{"formula": "α-cristobalite SiO2(101) at a surface chlorine coverage of 4.9 nm⁻²", "case": "C atom (in CH3; bonded to 3 H, and to Si of the surface) of reacted AlMe3 (split into C2H6AlCl (with Cl from the slab, with no bond to the surface) and CH3 (on Si)), surface concentration Γ = 0.61 nm⁻²", "xc": "HSE06 ΔSCF on r2SCAN+rVV10 geometries", "remark": "its lab check passed, but had no case like this; other products may be lower", "BE(C 1s) relative to E_vac of the surface prior to adsorption (single-line experimental calibration) [eV]": 289.71}
{"formula": "gallium nitride (GaN)", "case": "complex of Fe at the Ga position and Sc at the Ga position, charge +1, spin 2, about C1 symmetry, nucleus: Fe with 4 N at 1.87 to 1.94 Å, part of the defect and with the most spin", "xc": "PBEsol on HSE06 geometries", "integrated spin magnetization in the atom's Voronoi volume [electrons]": 3.205}
{"formula": "c-indium oxide", "case": "Ca at the In position, In site, CN = 6 (O), d_avg = 2.18 Å, M = 2 μB (q = +1), 1 μB (q = 0)", "xc": "DD-r2SCAN", "remark": "the same atoms are lower as another defect; such values missed their lab check", "effective harmonic phonon energy of the q = +1 potential energy curve in the +1/0 configuration coordinate diagram [meV]": 25, "structural relaxation energy of the q = 0 state from the atomic positions of the q = +1 state [eV]": 1.37, "Huang–Rhys factor on the q = 0 potential energy surface, starting from the q = +1 structure": 39, "effective harmonic phonon energy of the q = 0 potential energy curve in the +1/0 configuration coordinate diagram [meV]": 32, "free-to-bound emission linewidth at 0 K (electron capture in charge state +1) [eV]": 0.52}
{"formula": "fluorinated monoclinic HfO2(-111) surface (18.3 F/nm²)", "case": "surface O atom (bonded to 3 Hf; 3.1 Å below the adsorbate-free surface's top heavy atom) beside intact adsorbed Si(OEt)4, surface concentration Γ = 0.76 nm⁻²", "xc": "r2SCAN on r2SCAN+rVV10 geometries", "remark": "the surface is metastable, as it has a lower form; a bond of the surface opens", "Bader charge on O in the ground state [e]": -1.26, "final-state partial charge on O from Bader analysis, including the charge of the core hole [e]": -0.76}
{"formula": "zinc blende GaN with Li on 4.17% of the cation sites and Ta on 4.17% of the cation sites", "case": "stress-free, one quasi-random Ga44Li2Ta2N48 cell", "xc": "r2SCAN+rVV10", "effective coordination number (ECN) of N": 3.9, "mean interatomic distance from N to its bonded neighbors [Å]": 1.948}
{"formula": "interstitial F in amorphous In-Ga-Zn oxide (In:Ga:Zn = 3:1:1)", "case": "at a site where it rests at charge -1 as a fluoride ion, with F bonded to In at 2.24 Å, In at 2.35 Å, In at 2.47 Å, Fermi level at the conduction band minimum, against ½F2", "xc": "DD-PBE0", "remark": "a learned potential made the glass; not checked against measurements; one site in one model", "energy of formation for charge state -1 [eV]": -3.39}
{"formula": "TaI5/TaSi2(10-12) (Si termination, N(CH3)2 precoverage 3.9 nm⁻²)", "case": "surface cell area 1.53 nm²", "xc": "r2SCAN+rVV10//rev-vdW-DF2", "remark": "the same calculation in rev-vdW-DF2 missed its lab check on clean surfaces; an adsorbed state may be short-lived; it may split as it lands", "adsorption energy E_ads (negative = bound) [eV]": -0.96}
{"formula": "PbGeSSe monolayer of the SnS structure type whose top side carries Ge and S and whose bottom side carries Pb and Se", "case": "relaxed from a polar start", "xc": "DFT-r2SCAN", "remark": "not checked against measurements", "energy of the valence band top measured from the vacuum level above [eV]": -5.604, "EC − E_vac,top [eV]": -4.195}
{"formula": "alpha-Al2O3", "sg": "R-3c", "case": "C on Al's site next to Ga on Al's site, charge +2, spin 1/2, about C1 symmetry, nucleus: Al with 6 O at 1.86 to 2.02 Å, 2.02 Å from the atom with the most spin", "xc": "DFT-HSE06", "²⁷Al CQ [MHz]": 4.55, "asymmetry parameter of the electric-field-gradient (EFG) tensor": 0.39, "integrated spin magnetization in the atom's Voronoi volume [electrons]": -0.005, "s-orbital spin population in the atom's PAW sphere [electrons]": -0.001, "net p-electron spin within the atom's projector augmented-wave sphere [electrons]": -0.003, "d-orbital spin population in the atom's PAW sphere [electrons]": -0.001}
{"formula": "a free-standing (011) film of 8 cation layers cut from polar orthorhombic (Pca21) ZrO2", "case": "polar axis c, at -3% biaxial strain, bare", "xc": "r2SCAN+rVV10", "remark": "not checked against measurements; it may have no barrier to the lower form; only metastable", "cation layer 1–2 spacing (numbering from the +P face) [Å]": 1.937, "cation layer 2–3 spacing (numbering from the +P face) [Å]": 1.802, "cation layer 3–4 spacing (numbering from the +P face) [Å]": 1.816, "cation layer 4–5 spacing (numbering from the +P face) [Å]": 1.890, "cation layer 5–6 spacing (numbering from the +P face) [Å]": 1.793, "cation layer 6–7 spacing (numbering from the +P face) [Å]": 2.006}
{"formula": "stack of two identically oriented WS2 monolayers gliding from the AbA BcB to the AbA CaC arrangement", "case": "biaxial strain of +1%, stacking sequence read from the bottom up, capital letters denote anions", "xc": "optB86b-vdW", "remark": "not checked against measurements; this method probably binds layers somewhat too strongly", "binding energy between the layers [meV/Å²]": 24.60, "barrier height along the sliding path [meV per unit cell]": 15.16, "energy barrier per unit area for interlayer sliding [meV/Å²]": 1.709}
{"formula": "gallium arsenide (GaAs)", "case": "complex of Be at the Ga position and N at the As position, charge -1, C3v symmetry, local vibrational mode: the 3rd highest of 4", "xc": "DFT-r2SCAN", "isotopic shift in harmonic frequency on replacing the defect's ¹⁴N with ¹⁵N [cm^-1]": -4.7}
{"formula": "SiO2 on (11-20) 4H-SiC", "case": "Si atom (bonded to 2 O at 1.62 Å and 2 C at 1.78 to 1.91 Å; 2.6 Å from the defect's centre; 0.2 Å into the amorphous SiO2 from the interface) at Si on C's site (charge 0; 2.0 Å into the 4H-SiC from the interface) in a stack", "xc": "DFT-HSE06", "remark": "one small model of the interface", "ground-state IAO charge of Si [e]": 1.43}
{"formula": "amorphous In-Zn oxide (In:Zn = 1:3)", "case": "O atom (bonded to 1 In and 2 Zn; to 1 In and 3 Zn without the defect; 3.01 Å from the defect) at an O vacancy holding one H (charge +1; as H on metal; the missing O was bonded to 1 In and 3 Zn; nearest metals In at 1.8 Å, Zn at 2.1 Å, Zn at 2.2 Å, Zn at 2.2 Å and In at 3.3 Å)", "xc": "HSE06 on r2SCAN geometries", "remark": "such values missed their lab check; a learned potential made the glass", "¹⁷O NMR quadrupolar coupling parameter C_Q [MHz]": 4.55}
{"formula": "single Mo atom adsorbed on the Ag(111) surface at a biaxial tensile strain of 3%", "xc": "r2SCAN+rVV10", "remark": "this method missed its lab check on metal adatoms", "Eb of the adatom relative to the free atom (negative = bound) [eV]": -1.940}
{"formula": "lattice diffusion of Ga in Ru", "xc": "DFT-r2SCAN", "remark": "this method missed its lab check", "Ga–V pair migration energy (Ru sites) [eV]": 2.16}